SiO2 on Si0.5Ge0.5(001) with the in-plane lattice parameter of the Si0.5Ge0.5 fixed to that of Si, Si dangling bond (backed by two Si and one Ge, a centre of the Pb family) near the interface, 0.9 Å into the Si0.5Ge0.5 from interface 1, total charge 0, reaction: Si-H + HF → Si-F + H2 by r²SCAN+rVV10 + transition-state theory with a kT/h prefactor (remark: one path at one site in one model; not checked against measurements) => log10 of the zero-point-corrected forward rate per second (at 125 °C) -4.6, log10 of the zero-point-corrected forward rate per second (at 400 °C) 2.8
Si at the C site near the interface of nitrided SiO2 over 4H-SiC(11-20), distance to interface 2: 5.3 Å, within 4H-SiC, site coordination: 4 Si by TASK (remark: one site in one model; the same calculation in HSE06 missed its lab check) => transition level above valence band of 4H-SiC (+1/0) 0.02 eV
a single Bi adatom at a B step (with a triangular microfacet) of Au(111) by transition-state theory on RPBE with r²SCAN+rVV10's prefactor (remark: the same calculation in r2SCAN+rVV10 missed its lab check on barriers) => rate per path of descending the step by a hop (25 °C) 360 s⁻¹, rate per path of descending the step by a hop (100 °C) 32000 s⁻¹, rate per path of descending the step by a hop (250 °C) 5.5e+06 s⁻¹, rate per path of descending the step by a hop (400 °C) 9.4e+07 s⁻¹
a-InGaZnO4 (cooling rate 270 K/ps), Ga atom (bonded to 4 O; 3.51 Å from the defect) at an O vacancy with one H 2.3 Å away (charge -1; as H on metal; the missing O was bonded to 2 In and 2 Zn; the metals nearest to the vacant site are Zn at 1.6 Å, In at 1.8 Å, Zn at 1.9 Å, In at 2.3 Å and Ga at 3.4 Å) by r2SCAN meta-GGA (remark: such values missed their lab check; a learned potential made the glass; it may ionize in a larger cell; metals trap two of the electrons, and in HSE06 such forms are almost never as stable as charge +1; the sign means little, as η is near 1) => quadrupole coupling C_Q of ⁷¹Ga 7.7 MHz, field-gradient asymmetry η 0.99